{"formula": "ZrSi2", "sg": "Cmcm", "case": "Cd on Si's site, the lowest of the inequivalent sites", "xc": "optB86b-vdW on r2SCAN geometries", "remark": "not checked against measurements", "solution energy (against bulk Cd and bulk Si) [eV]": 0.77}